Task: estimate the transition-state theory on RPBE//r²SCAN+rVV10 result for the reaction GeH4(g) + Cl* → H* + GeH3Cl(g) (exchange with a surface group; the two bonds swap partners) at a surface Si atom that is rebonded to a step on chlorine-passivated silicon (001) 2×1 surface having SB steps with rebonded edge atoms (4.73 nm² cell) (remark: not checked against measurements).
Answer: log10(rate/s⁻¹) per free site from the gas at 1 Torr, 400 °C -13.6, log10(rate/s⁻¹) per free site from the gas at 1 Torr, 600 °C -9.8, log10(rate/s⁻¹) per free site from the gas at 1 Torr, 800 °C -7.3 and log10(rate/s⁻¹) per free site from the gas at 1 Torr, 1000 °C -5.6